First-principles data

Formula	Case	Theory	Remark	A_iso(⁶⁹Ga) [MHz]	Smallest-magnitude ⁶⁹Ga A-tensor principal value [MHz]	⁶⁹Ga hyperfine tensor eigenvalue of second-largest magnitude [MHz]	Largest-magnitude ⁶⁹Ga A-tensor principal component [MHz]
InGaZnO4 (amorphous)	Ga atom (neighbours O at 1.82, 1.85, 1.87 and 1.91 Å; nearest metal Ga at 3.04 Å; 4.22 Å from the defect) at an O vacancy (charge +1; the missing O was bonded to 1 In and 2 Ga; nearest metals Ga at 2.2 Å, In at 2.3 Å, Ga at 2.9 Å, In at 2.9 Å and Zn at 3.6 Å)	HSE06 on r²SCAN geometries	not checked against measurements; a learned potential made the glass; this method's Ga and In couplings were 30 to 70% too small in two measured radicals; the isotropic part lacks core polarization; this form is never the stable one in HSE06	47.4	44.5	44.7	53.0
Ga2O3 (amorphous)	Ga atom (neighbours O at 1.84, 1.84 and 1.85 Å; nearest metal Ga at 3.03 Å; 1.67 Å from the defect) with the most spin in its sphere at an O vacancy (charge +1; the missing O was bonded to 3 Ga; nearest metals Ga at 1.7 Å, Ga at 1.9 Å, Ga at 2.1 Å, Ga at 3.0 Å and Ga at 3.5 Å)	r2SCAN	not checked against measurements; a learned potential made the glass; this method's Ga and In couplings were 30 to 70% too small in two measured radicals; the isotropic part lacks core polarization; this form is never the stable one in HSE06	1726	1662	1665	1851
amorphous Ga-Zn-O with Ga:Zn = 5:1	Ga atom (neighbours O at 1.84, 1.85, 1.88 and 1.88 Å; nearest metal Ga at 2.97 Å; 4.73 Å from the defect) at an O vacancy (charge +1; the missing O was bonded to 2 Ga and 1 Zn; nearest metals Ga at 1.9 Å, Ga at 2.0 Å, Zn at 2.5 Å, Ga at 3.0 Å and Ga at 3.2 Å)	LAK on r²SCAN geometries	not checked against measurements; a learned potential made the glass; the isotropic part lacks core polarization; this form is never the stable one in HSE06	64.3	60.9	61.6	70.3